According to AM05, a (101) slab of manganese boride (Mn₃B₂) [P4/mbm] (7.7 Å slab) has a work function of 3.96 eV. According to vdW-DF-cx, a (100) slab of ScNi₂Al₂ intermetallic [P4/nmm] (7.6 Å slab) has a work function of 4.28 eV. At the WC level, a (001) slab of Mg₈Ga intermetallic [I4/mmm] (8.8 Å slab) shows a work function of 3.06 eV. According to HSE, a (110) slab of Ba₃Au₄Cu₂ intermetallic [C2/m] (8.5 Å slab) has a work function of 2.66 eV. At the r²SCAN level, a (101) slab of barium copper phosphide (BaCu₂P₂) [I4/mmm] (11.3 Å slab) shows a work function of 4.56 eV. According to r²SCAN, the (101) surface of PdIn4 [P4/nbm] (4.3 Å film) has a work function of 4.11 eV. According to optPBE-vdW, a (110) slab of tungsten arsenide (W₅As₄) [I4/m] (20.3 Å slab) has a work function of 4.31 eV. At the HSEsol level, a (101̄0) slab of La₃Pt₂NiSn₃ intermetallic [P6̄2m] (19.7 Å slab) shows a work function of 2.87 eV.